Simulation summary

B6BaNi12 in R-3m by r2SCAN meta-GGA (remark: without LO-TO splitting) -> highest-frequency Γ mode without LO–TO splitting 608 cm⁻¹
NaBrO2·3H2O in P-1 by r2SCAN+rVV10 (remark: without LO-TO splitting) -> highest-frequency Γ mode without LO–TO splitting 3547 cm⁻¹
NiO2Rb2 in I4/mmm by r2SCAN+U (remark: without LO-TO splitting) -> highest-frequency Γ mode without LO–TO splitting 834 cm⁻¹
AsPt5Zn in P4/mmm by r2SCAN meta-GGA (remark: without LO-TO splitting) -> highest-frequency Γ mode without LO–TO splitting 230 cm⁻¹
MoNb3O8 in Cm by r2SCAN+U (remark: has imaginary modes; without LO-TO splitting) -> highest-frequency Γ mode without LO–TO splitting 851 cm⁻¹
C2MgO6Sr in R-3 by r2SCAN meta-GGA (remark: without LO-TO splitting) -> highest-frequency Γ mode without LO–TO splitting 1453 cm⁻¹
Egyptian blue in P4/ncc by r2SCAN meta-GGA (remark: without LO-TO splitting) -> highest-frequency Γ mode without LO–TO splitting 1293 cm⁻¹
InMg2N4V in Pmn21 by r2SCAN meta-GGA (remark: without LO-TO splitting) -> highest-frequency Γ mode without LO–TO splitting 816 cm⁻¹
Ga2LaNi in Cmmm by r2SCAN meta-GGA (remark: has imaginary modes; without LO-TO splitting) -> highest-frequency Γ mode without LO–TO splitting 243 cm⁻¹
Al2Cu3GaSe6 in C2 by r2SCAN meta-GGA (remark: without LO-TO splitting) -> highest-frequency Γ mode without LO–TO splitting 373 cm⁻¹
EuPSe3 in P21/c by r2SCAN+rVV10 (remark: without LO-TO splitting) -> highest-frequency Γ mode without LO–TO splitting 473 cm⁻¹
Rb2Zn3O4 in C2/c by r2SCAN meta-GGA (remark: without LO-TO splitting) -> highest-frequency Γ mode without LO–TO splitting 615 cm⁻¹
InSbSe3 in Cmc21 by r2SCAN+rVV10 (remark: without LO-TO splitting) -> highest-frequency Γ mode without LO–TO splitting 225 cm⁻¹
MgCdSeS in P3m1 by r2SCAN+rVV10 (remark: without LO-TO splitting) -> highest-frequency Γ mode without LO–TO splitting 339 cm⁻¹
Cs2H12N6Sn in P-3 by r2SCAN+rVV10 (remark: without LO-TO splitting) -> highest-frequency Γ mode without LO–TO splitting 3514 cm⁻¹
Al4La4O15SrTi in Cmmm by r2SCAN meta-GGA (remark: without LO-TO splitting) -> highest-frequency Γ mode without LO–TO splitting 789 cm⁻¹